DFT results

Formula, Space group, Method, G [GPa], Young's modulus E [GPa]
tetragonal nickel aluminate, No. 122, DFT (r2SCAN), 118, 302
hexagonal Nb12CrGa5C6, No. 189, DFT (r2SCAN), 108, 270
cubic barium digermanide, No. 212, DFT (r2SCAN), 28, 71
rhombohedral Na2La2TiV3O12, No. 155, DFT (r2SCAN), 80, 212
Y4Mg4Co7Ir, Cmm2, DFT (PBEsol), 40, 104
monoclinic Co2Fe6VO8(PO4)3, No. 5, r2SCAN+U, 65, 169
monoclinic Pt3CuGe4, No. 6, r2SCAN+rVV10, 53, 141
MgSn2VO6, R3, r2SCAN+U, 82, 212